Calculated properties

Li4GeSiO6 in C2 by r2SCAN shifted to the HSE06 gap => photon energy at which the direct absorption coefficient reaches 1 μm⁻¹ 7.47 eV, calculated absorption onset relative to the band gap 0.26 eV, photon energy at which the direct absorption coefficient reaches 10 μm⁻¹ 7.73 eV, optical absorption coefficient for vertical transitions at a wavelength of 589 nm 0.00 per μm, η_max of an ideal 0.5 μm thick solar cell (direct transitions only) 0.0 %